DFT results

## Y₅AuTe₄ [I4/m, #87]
r2SCAN+rVV10 results
formation energy per atom: -1.5 eV per atom

## alpha-NiMoO$_4$ [#12]
r2SCAN+U results
formation energy per atom: -1.7 eV per atom
experimental value: formation enthalpy = -251.3 kcal/mol, or -1.816 eV/atom (298 K)